Simulation summary

an undercoordinated In with one dangling bond, two bonds to As and one to O near the interface of HfO₂-capped, In-terminated InAs(001) (0.3 Å into the InAs from interface 1, the upper cation-terminated (001) face of InAs against HfO2, total charge +1, reaction: In-H + H in a bond of the channel → bare In + H2) was studied in r²SCAN (remark: one path at one site in one model; the bonds that change differ from those named; only H's modes are counted; not checked against measurements), where its ΔE_ZPE‡ (forward, H) equals -0.029 eV, its zero-point vibrational energy (ZPVE) correction to the forward barrier height, deuterium case equals -0.021 eV, its change in reverse barrier height due to zero-point energy, H case equals -0.055 eV, its ΔE_ZPE,rev (D) equals -0.039 eV, its zero-point energy of the products minus that of the reactants, with hydrogen equals 0.026 eV and its ZPE(final state) − ZPE(initial state), D isotope equals 0.018 eV.